Sr3CdF8 in Pm-3m, Hg substituting for Cd, 1 in 4; r²SCAN (remark: doubtful: it includes the strain energy of another functional's geometry); substitution energy E_sub 2.3 eV
W4S5Te3 in #156, Nb_W (site 4 of 4), 1 in 12; PBE (remark: doubtful: it includes the strain energy of another functional's geometry); substitution energy E_sub -1.3 eV
InGa2Al5N8 in #111, Hg_Al (site 2 of 2), 1 in 10; PBE; substitution energy E_sub 7.0 eV
In3GaSe2S2 in #156, Al_Ga, under -3% of biaxial strain in the (0001) plane, 1 in 4; PET-OMat-S+D3(BJ) (machine-learned potential); substitution energy E_sub -0.2 eV